Calculated properties

compound	space group	case	functional	remark	Seebeck coefficient α for a doping density of 1e+18/cm³ at 600 K [μV/K]	Seebeck coefficient α for a doping density of 1e+19/cm³ at 600 K [μV/K]	Seebeck coefficient α for a doping density of 1e+20/cm³ at 600 K [μV/K]	Seebeck coefficient α for a doping density of 1e+21/cm³ at 600 K [μV/K]
Nb2PdS5	C2/m	holes	r²SCAN + spin-orbit coupling	The undoped crystal's own electrons and holes change the coefficient by 10 μV/K or more up to 10²¹ per cm³ at 300 K, up to 10²¹ at 600 K and up to 10²¹ at 900 K, and the second set's often at heavier doping and lower temperature too. Those values, of which some even have their sign reversed, hang on the overlap, and on giving electrons and holes the same relaxation time. r2SCAN can close a real gap. HSE06 gives these bands no gap	-9	-9	-6	13
IrTaO<sub>4</sub>	No. 109	mobile electrons	HSE06 + spin-orbit coupling	-	-710	-512	-318	-153
Cs3AlGe2O7	C2/c	holes	r²SCAN + spin-orbit coupling	The holes are so heavy that they may hop rather than move in bands, which the calculation assumes	820	621	423	223
ordered Ga<sub>0.5</sub>Al<sub>1.5</sub>O<sub>3</sub>	No. 148	holes in the valence band	HSE06 + spin-orbit coupling	-	835	636	438	241